First-principles data

Crystal; Space group; Functional; Result
IrRh₅Fe₂; #139; DFT (r2SCAN); sizes of spin moments (with spin-orbit coupling, Fe) 3.32 μB
ZnGdTlSe₃; #63; r2SCAN+rVV10; sizes of spin moments (with spin-orbit coupling, Gd) 6.96 μB
CsCrTeO6; P312; DFT (r2SCAN); sizes of spin moments (with spin-orbit coupling, Cr) 0.94 μB
PuYI₄; #10; r2SCAN+rVV10; "sizes of spin moments (with spin-orbit coupling, Y) 0.27 μB; sizes of spin moments (with spin-orbit coupling, Pu) 5.30 μB; net spin moment (with spin-orbit coupling) 6.60 μB per formula unit"
MoYb₂Ba₃O₉; #164; DFT (r2SCAN); sizes of spin moments (with spin-orbit coupling, Yb) 0.86 μB
PuBiBa₂O₆; #12; DFT (r2SCAN); sizes of spin moments (with spin-orbit coupling, Pu) 2.60 μB
beta-rhenium(IV) oxide; -; DFT (r2SCAN); sizes of spin moments (with spin-orbit coupling, Re) 0.32 μB
NbTa₂Se₂S₄; #156; r2SCAN+rVV10; "sizes of spin moments (with spin-orbit coupling, Ta) 0.28 μB; sizes of spin moments (with spin-orbit coupling, Nb) 0.52 μB; net spin moment (with spin-orbit coupling) 2.16 μB per formula unit"
CsAmMo2O8; Pccm; DFT (r2SCAN); sizes of spin moments (with spin-orbit coupling, Am) 5.24 μB
CrXeF₆; #14; r2SCAN+U+rVV10; sizes of spin moments (with spin-orbit coupling, Cr) 1.56 μB
PtNi₃Fe; #2; DFT (r2SCAN); "sizes of spin moments (with spin-orbit coupling, Fe) 3.14 μB; sizes of spin moments (with spin-orbit coupling, Ni) 0.80 μB; sizes of spin moments (with spin-orbit coupling, Pt) 0.37 μB; net spin moment (with spin-orbit coupling) 5.58 μB per formula unit"
TlMoAs₂O₈; #2; r2SCAN+U; "sizes of spin moments (with spin-orbit coupling, Mo) 0.55 μB; net spin moment (with spin-orbit coupling) 1.00 μB per formula unit"
V₄GaTe₈; #216; r2SCAN+rVV10; "sizes of spin moments (with spin-orbit coupling, Te) 0.13 μB; net spin moment (with spin-orbit coupling) 7.08 μB per formula unit"
PuKS₂; #166; r2SCAN+rVV10; "sizes of spin moments (with spin-orbit coupling, Pu) 4.56 μB; net spin moment (with spin-orbit coupling) 4.85 μB per formula unit"
SnVNb₆; #200; DFT (r2SCAN); "sizes of spin moments (with spin-orbit coupling, V) 1.22 μB; net spin moment (with spin-orbit coupling) 0.73 μB per formula unit"
CdPtEu; #62; DFT (r2SCAN); "sizes of spin moments (with spin-orbit coupling, Eu) 6.71 μB; net spin moment (with spin-orbit coupling) 6.94 μB per formula unit"
Hf₄MnN₅; #87; DFT (r2SCAN); sizes of spin moments (with spin-orbit coupling, Mn) 3.94 μB
NpCuNaSe₃; #63; DFT (r2SCAN); sizes of spin moments (with spin-orbit coupling, Np) 2.94 μB
Eu₆PoO₁₂; #148; DFT (r2SCAN); "sizes of spin moments (with spin-orbit coupling, Eu) 5.91 μB; net spin moment (with spin-orbit coupling) 35.84 μB per formula unit"
RbK2NpCl6; P21/c; r2SCAN+U; "sizes of spin moments (with spin-orbit coupling, Np) 3.57 μB; net spin moment (with spin-orbit coupling) 3.88 μB per formula unit"
Cu₂Pt₃Ni; #123; DFT (r2SCAN); sizes of spin moments (with spin-orbit coupling, Ni) 1.06 μB
PuSrK₂O₄; #10; DFT (r2SCAN); sizes of spin moments (with spin-orbit coupling, Pu) 3.36 μB
PaSc₂Li₃S₆; #12; DFT (r2SCAN); sizes of spin moments (with spin-orbit coupling, Pa) 0.82 μB
IrCr₂Te₆; #12; r2SCAN+rVV10; "sizes of spin moments (with spin-orbit coupling, Cr) 3.06 μB; sizes of spin moments (with spin-orbit coupling, Te) 0.12 μB"